| compound | symmetry | system | functional | extinction ratio of the wire-grid polarizer at 365 nm [dB] | wire grid polariser transmission at 365 nm [%] |
|---|---|---|---|---|---|
| tetragonal PrMo2Si2C | P4/mmm | - | Meep, on r²SCAN | 32.6 | 65 |
| tetragonal PrCr2Si2C | P4/mmm | gap: HSE06, wavelength: 365, period: 100, width: 30, height: 150 | Meep, on PBEsol | 31.6 | 65 |